| Compound | Space group | Theory | Bulk elastic modulus [GPa] |
|---|---|---|---|
| Pd2Cu8AgAu13 | Cmmm | r2SCAN meta-GGA | 155 |
| Al$_7$Ru$_2$Ni$_6$Si$_2$ | P$\bar{3}$1m, no. 162 | r2SCAN meta-GGA | 184 |
| AlZnHgCuTe$_4$ | I$\bar{4}$, no. 82 | r2SCAN+rVV10 | 53 |
| Sn$_2$NaKO$_3$ | P2$_1$3, no. 198 | r2SCAN+rVV10 | 33 |
| Sr2(SO4)2·H2O | P31 | r2SCAN meta-GGA | 44 |
| ZnIr$_2$KGe$_2$ | P4/nmm, no. 129 | r2SCAN+rVV10 | 59 |
| Fe$_2$YSi$_2$ | I4/mmm, no. 139 | r2SCAN meta-GGA | 129 |
| Ge2NbOF7 | P21 | r2SCAN+rVV10 | 24 |
| Y2Te2Se | R-3m | r2SCAN meta-GGA | 20 |
| AgScSi | F$\bar{4}$3m, no. 216 | r2SCAN+rVV10 | 88 |
| BaHgTe2 | I4/mcm | r2SCAN+rVV10 | 38 |
| ZrO | C2/m, no. 12 | r2SCAN meta-GGA | 176 |
| UZnO$_4$ | Cmmm, no. 65 | r2SCAN meta-GGA | 151 |
| Sn$_3$MgBa$_3$ | Pmmn, no. 59 | r2SCAN meta-GGA | 30 |
| Mn$_2$LuSiN | Cmcm, no. 63 | r2SCAN meta-GGA | 136 |
| RhAs | Pnma, no. 62 | r2SCAN meta-GGA | 172 |